First-principles data

* MnFeB8 [C2/m], with the lattice vectors of MoFeB8: DFT-PBE computed band gap 0.0 eV